First-principles data

Formula  System  Theory  Remark  Result
reaction Mo(N(CH3)2)2* → Mo(CH3NCH2)(N(CH3)2)* + H* on Mo(111)  -  RPBE//rev-vdW-DF2  -  transition-state energy relative to the adsorbed reactant 0.57 eV
the reaction SiHCl* → SiCl* + H* on Si-terminated Mo5Si3(110)  -  optB88-vdW//rev-vdW-DF2  the same calculation in rev-vdW-DF2 missed its lab check  transition-state energy relative to the adsorbed reactant 0.64 eV
surface reaction TiBr₂(ads) → TiBr(ads) + Br(ads) on C49-TiSi₂(021) with Si termination (lattice parameters a < c < b)  -  optB88-vdW//rev-vdW-DF2  the same calculation in rev-vdW-DF2 missed its lab check  transition-state energy relative to the adsorbed reactant 0.25 eV
the reaction Ir(C2H4)(acac)* → Ir(acac)* + C2H4* on Ir(211)  acac: acetylacetonate  rev-vdW-DF2  this method missed its lab check; DFT didn't follow the whole path  transition-state energy relative to the adsorbed reactant 0.28 eV
the reaction HCOOH* → HCOO* + H* on Ru(0001) precovered with 1.3 (EtCp) per nm²  1.59 nm² cell  optB88-vdW//rev-vdW-DF2  the same calculation in rev-vdW-DF2 missed its lab check on clean surfaces' barriers  transition-state energy relative to the adsorbed reactant 0.16 eV; reverse reaction barrier with respect to separately adsorbed products 1.34 eV
*CH₃C → *CH₂C + *H on the Al/Ni-terminated NiAl(110) facet  -  RPBE//rev-vdW-DF2  -  transition-state energy relative to the adsorbed reactant 1.00 eV
Al(CH₂CHCH₂)(ads) → Al(ads) + CH₂CHCH₂(ads) on CoAl(110) with mixed Al/Co termination  -  r2SCAN+rVV10//rev-vdW-DF2  the same calculation in rev-vdW-DF2 missed its lab check; the slab's lower magnetic state isn't used  transition-state energy relative to the adsorbed reactant 1.11 eV
reaction cyclo[CH(SiCl2)CHCHCHCH]* → cyclo[CH(SiCl)CHCHCHCH]* + Cl* on Si-terminated ZrSi2(021) (axes c < a < b)  -  optB88-vdW//rev-vdW-DF2  the same calculation in rev-vdW-DF2 missed its lab check  transition-state energy relative to the adsorbed reactant 0.63 eV